{"compound": "Tl2HSBr", "system": "(100) slab, about 12 Å thick (on the ordered crystal's own axes)", "method": "DFT (LDA)", "theoretical direct gap Eg,dir [eV]": 1.971}